Calculated properties

Task: estimate the transition-state theory on rev-vdW-DF2//r2SCAN+rVV10 (no better than guessing on published processes) result for the initial uptake of tetrakis(tert-butoxo)hafnium with no inhibitor on bare Ru(0001) versus amorphous HfO2 with 6.7 OH per nm² (precursor at 10 Pa) (remark: this method missed its lab check on sticking probabilities; first steps on ideal surfaces, not a film's selectivity; one patch of a glass that a learned potential made; this approach missed its lab check on selectivity; uptake on Ru(0001) may be too high).
Answer: log10 of the uptake rate on Ru(0001) over that on HfO2 (150 °C) 0.0, log10 of the uptake rate on Ru(0001) over that on HfO2 (250 °C) 0.0 and log10 of the uptake rate on Ru(0001) over that on HfO2 (350 °C) 0.3